| crystal | symmetry | measured | functional | result |
|---|---|---|---|---|
| NiBi (nickel bismuthide) | #63 | NiBi (P63/mmc): formation enthalpy = -0.0401 eV/atom (298 K) | DFT-PBEsol | formation energy 0.02 eV per atom |
| CsRbNi₁₅In₁₃Sb₄ | #160 | - | r2SCAN+rVV10 | net magnetic moment 0.00 μB per atom |